DFT results

monoclinic Se$_{2}$S (P2$_{1}$) by DFT (r2SCAN) → powder SHG coefficient 27.1 pm/V, largest nonlinear optical coefficient d with fundamental and second harmonic polarised in the same direction 44.1 pm/V, Miller's ratio 0.094 pm/V
Ca2InAlO5 (Cmc21) by DFT (r2SCAN) → powder SHG coefficient 0.69 pm/V, largest nonlinear optical coefficient d with fundamental and second harmonic polarised in the same direction 0.95 pm/V, Miller's ratio 0.039 pm/V
cubic K$_{3}$AsS$_{3}$ (P2$_{1}$3) by DFT (r2SCAN) → powder SHG coefficient 0.43 pm/V, largest nonlinear optical coefficient d with fundamental and second harmonic polarised in the same direction 0.58 pm/V, refractive index 1.864, Miller's ratio 0.028 pm/V
SrAu2SnSe4 (I222) by DFT (r2SCAN) → powder SHG coefficient 17.9 pm/V, largest nonlinear optical coefficient d with fundamental and second harmonic polarised in the same direction 24.5 pm/V, Miller's ratio 0.064 pm/V
BiTa7O19 (P-6c2) by DFT (r2SCAN) → powder SHG coefficient 1.01 pm/V, largest nonlinear optical coefficient d with fundamental and second harmonic polarised in the same direction 1.46 pm/V, Miller's ratio 0.011 pm/V
SrZrGe2O7 (C2) by DFT (r2SCAN) → powder SHG coefficient 1.16 pm/V, largest nonlinear optical coefficient d with fundamental and second harmonic polarised in the same direction 1.67 pm/V, Miller's ratio 0.080 pm/V
tetragonal Ta$_{9}$O$_{21}$(PO$_{4}$) (I$\bar{4}$) by DFT (r2SCAN) → powder SHG coefficient 0.45 pm/V, largest nonlinear optical coefficient d with fundamental and second harmonic polarised in the same direction 0.62 pm/V, Miller's ratio 0.011 pm/V
La4As2O4S5 (P1) by DFT (r2SCAN) → powder SHG coefficient 8.07 pm/V, largest nonlinear optical coefficient d with fundamental and second harmonic polarised in the same direction 15.2 pm/V, Miller's ratio 0.075 pm/V
SrAgRhF6 (P312) by DFT (r2SCAN) → powder SHG coefficient 0.90 pm/V, largest nonlinear optical coefficient d with fundamental and second harmonic polarised in the same direction 1.30 pm/V, Miller's ratio 0.246 pm/V
YBiMg2O6 (R3) by DFT (r2SCAN) → powder SHG coefficient 7.41 pm/V, largest nonlinear optical coefficient d with fundamental and second harmonic polarised in the same direction 10.3 pm/V, Miller's ratio 0.227 pm/V
monoclinic AlPO$_{4}$ (P2$_{1}$) by DFT (r2SCAN) → powder SHG coefficient 0.16 pm/V, largest nonlinear optical coefficient d with fundamental and second harmonic polarised in the same direction 0.26 pm/V, Miller's ratio 0.121 pm/V
monoclinic Rb$_{2}$Ca$_{2}$Si$_{3}$O$_{9}$ (Pc) by DFT (r2SCAN) → powder SHG coefficient 0.51 pm/V, largest nonlinear optical coefficient d with fundamental and second harmonic polarised in the same direction 0.81 pm/V, Miller's ratio 0.154 pm/V
tetragonal ZnIn$_{2}$Te$_{4}$ (I$\bar{4}$2m) by DFT (r2SCAN) → powder SHG coefficient 82.9 pm/V, largest nonlinear optical coefficient d with fundamental and second harmonic polarised in the same direction 113 pm/V, Miller's ratio 0.177 pm/V
Cu3NbTe3S (R3m) by DFT (r2SCAN) → powder SHG coefficient 28.8 pm/V, largest nonlinear optical coefficient d with fundamental and second harmonic polarised in the same direction 42.0 pm/V, Miller's ratio 0.063 pm/V
monoclinic Sr$_{5}$W$_{3}$O$_{14}$ (Cc) by DFT (r2SCAN) → powder SHG coefficient 0.80 pm/V, largest nonlinear optical coefficient d with fundamental and second harmonic polarised in the same direction 1.30 pm/V, Miller's ratio 0.027 pm/V
rhombohedral Zn$_{2}$Sc$_{2}$O$_{5}$ (R3m) by DFT (r2SCAN) → powder SHG coefficient 2.69 pm/V, largest nonlinear optical coefficient d with fundamental and second harmonic polarised in the same direction 3.88 pm/V, Miller's ratio 0.090 pm/V